Within DD-PBE0 on HSE06 geometries, a Pt_Ge center in diamond-cubic Ge (#227) (at the measured lattice, charge -1, spin 1/2, about Cs symmetry, nucleus: Ge with 4 Ge at 2.45 Å, 6.2 Å from the atom with the most spin, mean of 2 alike) (remark: sensitive to the k-mesh; rough, as it's sensitive to the k-mesh; the isotropic part lacks core polarization) is found to have an isotropic component of the germanium-73 hyperfine tensor of -12.0 MHz and a uniaxial part (A∥ − A_iso)/2 of the Ge-73 hyperfine tensor of -2.03 MHz.